DFT results

CoRh3Bi4P4 in P1, No. 1
functional: WC
remark: doubtful: the average over energy may be far from the value at the Fermi level itself, and can even change the other way
density of states within about 0.4 eV of the Fermi energy: 0.280 states/eV per atom

C6H6N2O2 in Pna21, No. 33, external pressure of 4 GPa
functional: r²SCAN+D3(BJ)
effective mass of electrons: 2.12 m0

MoCr5AlGa in Pmm2, No. 25, -1.2% equibiaxial strain in (001)
functional: PET-MAD-S 1.6 (machine-learned potential)
mean atomic volume: 12.2 Å³ per atom

Co2Rh3Al3 in P4/mmm, No. 123
functional: PET-OMat-S (machine-learned potential)
mean atomic volume: 13.0 Å³ per atom

CuAl8 in I4/mmm, No. 139, same cell size and shape as NbAl8
functional: LDA+SOC
density of states within about 0.2 eV of the Fermi energy: 0.340 states/eV per atom

rock-salt YN, uniaxially strained by +1.5% along [001]
functional: MS2
calculated electronic band gap: 0.37 eV
experiment: unstrained YN (Fm-3m): band gap 1.5 eV

YTeS in Cm, No. 8
functional: MACE-MPA-0 (machine-learned potential)
enthalpy of formation: -1.38 eV/atom

Rb2Al2As2O in C2/m, No. 12
functional: PBEsol+D3(BJ)
effective mass of electrons: 0.32 m0